Simulation summary

the 4-formula-unit perovskite SrTiO3 cell containing 2 Ga in place of Ti and 1 vacant O site (lowest arrangement found, stress-free, space group Amm2, pseudocubic axes a ≤ b ≤ c) was studied in r2SCAN+rVV10 (remark: not checked against measurements), where its a equals 3.868 Å, its cell length b equals 3.908 Å, its cell parameter along the c axis equals 3.936 Å, its V_cell/Z equals 59.51 Å^3 and its average cation–anion–cation bond angle between linked octahedra equals 169.9 deg.
Within r2SCAN meta-GGA, vacancy-compensated Pb-doped Pca2₁ HfO2, Pb on 3.12% of cation sites and vacancies on 1.56% of O sites (0 GPa, one Hf31PbO63 quasirandom supercell, lowest of the unconstrained ferroelectric switching paths found, 32 formula units) (remark: not checked against measurements) is found to have an energy barrier to polarisation reversal, ΔE_b of 61.8 meV per formula unit.
MoCl5(a) → MoCl4(a) + Cl(a) on Si-terminated t-MoSi2(112) predosed to a coverage of 7.3 H atoms/nm² (slab cell with a surface area of 1.24 nm²) was studied in harmonic transition-state theory on RPBE//rev-vdW-DF2 (remark: the layer rearranges into a higher form than its reference, and a lower one may exist; it may split as it lands; the surface itself rearranges; may be too fast, as any rise to the separated fragments isn't counted), where its lg(k_fwd/s⁻¹) at 200 °C equals 5.4, its lg(k_fwd/s⁻¹) at 300 °C equals 6.6 and its lg(k_fwd/s⁻¹) at 400 °C equals 7.4.
the gas-phase dissociation C2HF3⁺ → CF2=CH + F⁺ (parent molecule: trifluoroethylene) was studied in ωB97M-V//ωB97X-D3(BJ) (remark: not checked against measurements), where its energy of dissociation at 0 K equals 12.79 eV.